The reaction Si-H* + HfCl4 → Si-Cl* + HfHCl3 on (101)-oriented α-cristobalite SiO2 with surface Si–H species at an areal density of 4.9 nm⁻² (1.63 nm² cell, gas at 10 Pa) was studied in transition-state theory on ωB97M-V//r2SCAN+rVV10 (remark: not checked against measurements), where its decadic logarithm of the rate constant for release of the gaseous product from the surface in s⁻¹ at 250 °C equals 12.6.